DFT results

According to PBEsol on HSE06 geometries, a technetium dopant on a gallium site in GaP (charge -1, spin 1/2, about C3v symmetry, nucleus: Ga with 4 P at 2.37 Å, 3.81 Å from the atom with the most spin, mean of 6 alike) has a net spin on the atom (in its Voronoi cell) of 0.005 electrons.